First-principles data

formula, space group, system, theory, result, experiment
Ba3ZnAs2O, "P4/mmm, no. 123", -, hybrid DFT (HSE06), volumetric mass density 4.567 g/cm³; ⟨d_NN⟩ 2.520 angstrom; length of lattice vector a 4.673 angstrom; length of lattice vector c 10.71 angstrom; average first-shell bond length around the As site 2.296 angstrom, -
TiVO4, Pmmm, -, DFT (PBEsol), volumetric mass density 4.500 g/cm³; ⟨d_NN⟩ 1.915 angstrom; length of lattice vector a 5.766 angstrom; unit cell dimension b 6.455 angstrom; length of lattice vector c 6.457 angstrom, -
C4H6N2Te2Ge, "Pmmn, no. 59", -, HSE06+D3, volumetric mass density 2.579 g/cm³; ⟨d_NN⟩ 1.279 angstrom; length of lattice vector a 8.376 angstrom; unit cell dimension b 11.47 angstrom; length of lattice vector c 5.497 angstrom; average first-shell bond length around the Te site 1.957 angstrom, -
Sn2SSeTe2, "P3m1, no. 156", -, r2SCAN+rVV10, volumetric mass density 6.050 g/cm³; ⟨d_NN⟩ 2.883 angstrom; length of lattice vector a 3.939 angstrom; length of lattice vector c 12.33 angstrom; ⟨d⟩ from the Sn site to its 6 NNs 2.943 angstrom, -
Zn4Se3, "R-3m, no. 166", -, r2SCAN+D3(BJ), volumetric mass density 6.248 g/cm³; ⟨d_NN⟩ 2.615 angstrom; length of lattice vector a 3.702 angstrom; length of lattice vector c 33.47 angstrom; average first-shell bond length around the Zn site 2.629 angstrom, -
C10H10Br2CdN6O2, "P-1, no. 2", -, rVV10, volumetric mass density 2.451 g/cm³; ⟨d_NN⟩ 1.292 angstrom; length of lattice vector a 3.873 angstrom; unit cell dimension b 6.558 angstrom; length of lattice vector c 14.26 angstrom; ⟨d⟩ from the Br site to its 6 NNs 2.824 angstrom, -
Pt2NiZn, "Pmmm, no. 47", ferromagnetic (100) planes stacked antiferromagnetically, DFT (r2SCAN), volumetric mass density 15.55 g/cm³; ⟨d_NN⟩ 2.641 angstrom, -
Bi2Ge3S3Te3, "R3m, no. 160", -, r2SCAN+rVV10, volumetric mass density 6.363 g/cm³; ⟨d_NN⟩ 2.770 angstrom; length of lattice vector a 4.028 angstrom; length of lattice vector c 62.13 angstrom; average first-shell bond length around the Bi site 3.007 angstrom, -
VFeCoGe, "P4mm, no. 99", -, DFT (r2SCAN), volumetric mass density 8.230 g/cm³; ⟨d_NN⟩ 2.473 angstrom; length of lattice vector a 2.961 angstrom; length of lattice vector c 5.487 angstrom; ⟨d⟩ from the Fe site to its 14 NNs 2.663 angstrom, -
MnFe5CoGe, "P2/m, no. 10", P2/m atomic arrangement with 29% mixed pairs, DFT (PBEsol), "volumetric mass density 8.713 g/cm³; ⟨d_NN⟩ 2.405 angstrom; length of lattice vector a 6.864 angstrom; unit cell dimension b 3.969 angstrom; length of lattice vector c 6.901 angstrom; ∠(a, c) of the conventional cell 109.2 deg", -
Ti3Mo3CN2, "P31m, no. 157", -, DFT (r2SCAN), volumetric mass density 7.088 g/cm³; ⟨d_NN⟩ 2.083 angstrom; length of lattice vector a 5.202 angstrom; length of lattice vector c 4.713 angstrom; ⟨d⟩ from the Mo site to its 3 NNs 2.122 angstrom, -
Be3PbS4, "P-43m, no. 215", -, DFT (PBEsol), volumetric mass density 4.056 g/cm³; ⟨d_NN⟩ 2.255 angstrom; length of lattice vector a 5.294 angstrom; ⟨d⟩ from the Pb site to its 4 NNs 2.656 angstrom, -
Al3BN2Sb2, Pm, -, r2SCAN+D3(BJ), "volumetric mass density 4.558 g/cm³; ⟨d_NN⟩ 1.980 angstrom; length of lattice vector a 4.982 angstrom; unit cell dimension b 2.861 angstrom; length of lattice vector c 9.308 angstrom; ∠(a, c) of the conventional cell 94.02 deg", -
TiSiP, "P4/nmm, no. 129", -, DFT (r2SCAN), volumetric mass density 4.013 g/cm³; ⟨d_NN⟩ 2.503 angstrom; length of lattice vector a 3.387 angstrom; length of lattice vector c 7.714 angstrom; ⟨d⟩ from the Ti site to its 9 NNs 2.625 angstrom, -
Mn3NP, "Cmcm, no. 63", -, DFT (PBEsol), volumetric mass density 7.002 g/cm³; ⟨d_NN⟩ 2.002 angstrom; length of lattice vector a 2.934 angstrom; unit cell dimension b 9.706 angstrom; length of lattice vector c 6.989 angstrom; ⟨d⟩ from the Mn site to its 2 NNs 1.951 angstrom, -
Ag3Te6BrCl2, P1, at 6 GPa, DFT (PBEsol), volumetric mass density 7.151 g/cm³; ⟨d_NN⟩ 2.715 angstrom; shortest Cl–neighbor distance in the first coordination shell 2.768 angstrom; first-shell Cl bond distance (max.) 2.874 angstrom; relative volume variation -15.14 %, -
Pb3Se4, "Pbam, no. 55", -, DFT (r2SCAN), volumetric mass density 7.274 g/cm³; ⟨d_NN⟩ 2.847 angstrom; length of lattice vector a 8.273 angstrom; unit cell dimension b 12.15 angstrom; length of lattice vector c 4.259 angstrom; average first-shell bond length around the Se site 3.018 angstrom, -
Sr2RuPt3Si4, "P-4m2, no. 115", -, DFT (r2SCAN), volumetric mass density 8.961 g/cm³; ⟨d_NN⟩ 2.606 angstrom; length of lattice vector a 4.215 angstrom; length of lattice vector c 10.16 angstrom; ⟨d⟩ from the Ru site to its 4 NNs 2.449 angstrom, -
Cd3Pb2Se5, "Imm2, no. 44", -, hybrid DFT (HSE06), volumetric mass density 5.806 g/cm³; ⟨d_NN⟩ 2.714 angstrom; length of lattice vector a 4.435 angstrom; unit cell dimension b 22.62 angstrom; length of lattice vector c 6.537 angstrom; ⟨d⟩ from the Pb site to its 4 NNs 2.960 angstrom, -
argyrodite-type Li6PS5Cl, -, -, hybrid DFT (HSE06), volumetric mass density 1.679 g/cm³; ⟨d_NN⟩ 2.306 angstrom; length of lattice vector a 10.20 angstrom; average first-shell bond length around the S site 2.201 angstrom, a = 9.84 Å (cubic)
Ta3V3In2, I4mm, -, DFT (r2SCAN), volumetric mass density 11.24 g/cm³; ⟨d_NN⟩ 2.756 angstrom; length of lattice vector a 4.670 angstrom; length of lattice vector c 12.54 angstrom; ⟨d⟩ from the V site to its 9 NNs 2.806 angstrom, -
HfWS4, "C2/m, no. 12", -, r2SCAN+D3(BJ), "volumetric mass density 6.880 g/cm³; ⟨d_NN⟩ 2.448 angstrom; length of lattice vector a 13.13 angstrom; unit cell dimension b 3.398 angstrom; length of lattice vector c 5.917 angstrom; ∠(a, c) of the conventional cell 116.2 deg", -
AlCu7, "P2/m, no. 10", -, DFT (PBEsol), "volumetric mass density 8.350 g/cm³; ⟨d_NN⟩ 2.525 angstrom; length of lattice vector a 4.364 angstrom; unit cell dimension b 2.597 angstrom; length of lattice vector c 8.439 angstrom; ∠(a, c) of the conventional cell 101.2 deg", -
TaCoGe, "P-43m, no. 215", -, DFT (r2SCAN), volumetric mass density 10.81 g/cm³; ⟨d_NN⟩ 2.472 angstrom; length of lattice vector a 5.770 angstrom, -